Simulation summary

Task: estimate the MACE-MPA-0 (machine-learned potential) result for Mn3Co5 (space group Pmm2).
Answer: G$_{H}$ 93.99 GPa, aggregate Young's modulus Y (VRH) 221.0 GPa, ν$_{VRH}$ 0.176, v$_{L}$ (polycrystal) 5.182 km s⁻¹, polycrystalline transverse sound velocity 3.250 km s⁻¹ and θ$_{D}$ from the mean sound velocity 483.3 K

Task: estimate the r2SCAN result for chalcopyrite-type CuPN$_{2}$ (under biaxial strain of +0.8% in the (100) plane) (remark: doubtful).
Answer: harmonic average of the effective mass of holes over crystal directions 2.027 m0

Q: What does HSE06 give for Cs$_{2}$KRhF$_{6}$ (space group No. 225)?
A: The conduction-band effective mass is 1.97 m0.

Q: What does r2SCAN give for Al$_{3}$S$_{2}$ (space group No. 166)?
A: The cell volume per atom is 17.0 Å³/atom.

Q: What does HSE06 give for CaSc2O4 (space group Pnma)?
A: The calculated E$_{g}$ is 5.22 eV.

Q: What does PBEsol give for Pb$_{5}$SnS$_{3}$Te$_{3}$ (space group No. 156) (remark: doubtful: the gap is so narrow that the bands may be inverted)?
A: The harmonic average of the effective mass of holes over crystal directions is 0.145 m0.

Task: estimate the revTPSS result for CsNa4LiBi2 (space group P3m1) (remark: doubtful: it includes the strain energy of another functional's geometry).
Answer: E$_{form}$ -0.36 eV/atom

Task: estimate the PBEsol result for Ge2Sb2Se5 (space group Cm) (+1.5% uniaxial strain along [100]).
Answer: cell volume per atom 25.3 Å³/atom

Q: What does PBEsol give for Hf$_{2}$FeCoNi$_{2}$GaAl (space group No. 25)?
A: The E$_{form}$ is -0.53 eV/atom.

Task: estimate the sX-LDA result for Y3AsS3 (space group Cm) (on the lattice of In3AsS3).
Answer: absorption edge at α = 10 μm⁻¹ 2.348 eV, reflectivity at 589 nm 25.09 %, refractive index at 589 nm 3.002, imaginary part of the refractive index at 589 nm 0.119, refractive index at 193 nm 1.794 and imaginary part of the refractive index at 193 nm 1.669

Q: What does HSE06+D3 give for C7H8O2Te (space group P-1) (+0.75% uniaxial strain along [010])?
A: The calculated minimum direct band gap is 3.026 eV, the strain energy E$_{s}$ is -0.054 meV atom⁻¹ and the axial stress under uniaxial loading (tensile positive) is 0.194 GPa.

Q: What does rev-vdW-DF2 give for GeAs$_{4}$STe$_{6}$ (space group No. 164) (under biaxial strain of +1% in the (0001) plane)?
A: The calculated E$_{g}$ is 0.19 eV.

Task: estimate the PBEsol result for Ca$_{2}$Ga$_{2}$O$_{5}$ (space group No. 46) ([010] axis strained uniaxially by +1.2%).
Answer: absorption edge at α = 10 μm⁻¹ 4.299 eV, reflectivity at 589 nm 12.34 %, refractive index at 589 nm 2.083, imaginary part of the refractive index at 589 nm 0.000, refractive index at 193 nm 2.433 and imaginary part of the refractive index at 193 nm 0.784

Task: estimate the PBEsol result for Ba2AuZn2Sb3 (space group P63/mmc) (at 0.5 GPa).
Answer: cell volume per atom 28.7 Å³/atom

Task: estimate the rev-vdW-DF2 result for Mg$_{2}$Al$_{2}$Se$_{5}$ (space group No. 164) (at 2 GPa).
Answer: conduction-band effective mass 0.17 m0

Q: What does HSE06 give for AgZnGaSe$_{3}$ (space group No. 8) ([010] axis strained uniaxially by +1.5%)?
A: The calculated E$_{g}$ is 1.06 eV.